1. GeSnO4 [Cmmm]: GLLB-SC theoretical band gap 2.88 eV
2. w-BN [P63mc]: HSE06@PBE theoretical band gap 6.57 eV [experiment: BN (phase not stated): band gap = 6.4 eV (300 K, indirect)]
3. C [Fd-3m]: revPBE theoretical band gap 4.10 eV [experiment: band gap = 5.45 eV (diamond, undoped)]
4. Ta2NbC3 [P-3m1]: LDA elastic constant C33 595.6 GPa, elastic constant C44 280.8 GPa